{"formula": "LaScTe₃", "sg": "P3m1, trigonal", "xc": "PBE+D3(BJ)", "remark": "doubtful", "hole effective mass (harmonic mean over directions) [m0]": 0.842}
{"formula": "NbGeSb", "sg": "P4/nmm, tetragonal", "case": "uniaxially strained by -1.5% along [110]", "xc": "DFT (PBEsol)", "electronic density of states near the Fermi level (within about 0.2 eV) [states/eV per atom]": 0.249, "strain energy [meV atom⁻¹]": 3.621, "stress along the uniaxial loading direction (positive for tension) [GPa]": -4.246}
{"formula": "PtAgCuAl", "sg": "Pmmm, orthorhombic", "case": "ε_biax = -1% in the (001) plane", "xc": "DFT (PBE)", "electronic density of states near the Fermi level (within about 0.2 eV) [states/eV per atom]": 0.370, "average Fermi velocity [10⁵ m/s]": 7.078, "strain energy [meV atom⁻¹]": 2.079, "mean biaxial stress (tension positive) [GPa]": -2.360}
{"formula": "MnPtCo6", "sg": "P4/mmm", "case": "on the lattice of MnFeCo6", "xc": "DFT-LDA", "remark": "doubtful", "total magnetic moment per atom [μ_B/atom]": 0.0}